Simulation summary

With r2SCAN, we obtain for the rocksalt neodymium(III) nitride (100) surface (NdN termination above NdN, from the bulk band edges) (remark: 4f levels left out) an ionisation energy of 3.16 eV.